DFT results

Crystal, Space group, System, Theory, (+2/+1) level relative to the valence band maximum [eV], (+2/+1) level's depth below the conduction band minimum [eV]
6H-SiC, P63mc, point defect C(i), DFT-HSE06, 1.10, 1.82